We ran B3LYP-D4/C-PCM with no outer waters on C4H3O4⁻ in water (singlet, protonated at carboxyl O; ligand, in any protonation state: maleate) and found that its length of the O–H bond to the most positive H atom is 0.976 Å and its ZPE is 181.4 kJ mol⁻¹. When an O atom (in a molecule with no bond to the surface; bonded to H and P; donating an H bond to O; one of 2 alike) of intact adsorbed BuPO3H2 on hydroxylated α-cristobalite SiO2(101) (single silanols, 4.9 OH/nm²) (0.61 nm⁻² coverage) is calculated with HSE06 ΔSCF on r2SCAN+rVV10 geometries (remark: not checked against measurements), the core-level O 1s binding-energy shift (relative to O bonded to H and P in gaseous BuPO3H2) is -0.80 eV. When a Si atom (in Cl2HSi; bonded to H and 2 Cl, and to Ge of the surface) of reacted SiHCl3 (split into Cl2HSi (on Ge) and Cl (on Si)) on adsorbate-free (100) surface of Si0.5Ge0.5 with p(2×2)-ordered tilted dimers (0.82 nm⁻² coverage) is calculated with PBEsol ΔSCF on r2SCAN+rVV10 geometries (remark: its lab check passed, but had no case like this; one random arrangement of the alloy; other products may be lower), the binding energy Eb of the silicon 2p3/2 level with respect to the vacuum level of the surface without adsorbates (calibrated to one measured line) is 106.55 eV and the Si 2p3/2 BE shift from the substrate signal is 2.25 eV. We ran r2SCAN meta-GGA on an O atom (bonded to 3 In and 1 Ga; 3.48 Å from the defect) at an O vacancy (charge 0; the missing O was bonded to 1 In, 1 Ga and 1 Zn; nearest metals Zn at 1.7 Å, Ga at 1.7 Å, In at 2.5 Å, Ga at 2.6 Å and In at 2.9 Å) in InGaZnO4 with an amorphous structure (remark: not checked against measurements; a learned potential made the glass; includes a lasting rearrangement of the glass; with the core hole its sign may differ) and found that its initial-state O 1s core-level binding energy shift relative to the O average in the defect-free film is 0.23 eV and its initial-state ΔBE(O 1s) vs. the same atom without the defect is 0.04 eV. When the reaction [HfF(H2O)7]³⁺ + F⁻ ⇌ [HfF2(H2O)6]²⁺ + H2O in aqueous solution is calculated with LC-ωPBE-D3(BJ)/SMD//B3LYP-D4 with no outer waters (remark: the same calculation in ωB97M-V/SMD missed its lab check; the method's mean absolute error on like measurements is 8.8 log units), the common logarithm of the equilibrium binding constant at 25 °C is 26.2. We ran optB88-vdW//rev-vdW-DF2 on Ir(EtCp)(cod) adsorbed on Ir(111) precovered with 3.7 NH per nm² (1.61 nm² cell, cod: 1,5-cyclooctadiene) (remark: the same calculation in rev-vdW-DF2 missed its lab check on clean surfaces; the search may have missed a lower arrangement of the layer) and found that its E_ads (negative if bound) is -1.36 eV. We ran optB88-vdW//rev-vdW-DF2 on CH3CHCH(ads) → CH3CCH(ads) + H(ads) on Al-terminated RuAl(100) (remark: not checked against measurements; the program warned about an electronic state) and found that its reaction energy with each species adsorbed separately is 0.26 eV. We ran LAK on Cl interstitial in an amorphous HfO2 stack sandwiched between TiN(001) electrodes, with 5.2 more O atoms per nm² (at interface 1, 2.3 Å away from the last atomic plane of the electrode, 8.6×10¹³ cm⁻²) (remark: one site in one model; the defect moves or rebonds away from this site; includes a wider rearrangement of the stack; only its sign was checked against measurements) and found that its change in n-type Schottky barrier height, ΔSBH_n (positive with rising EWF) is -0.18 eV.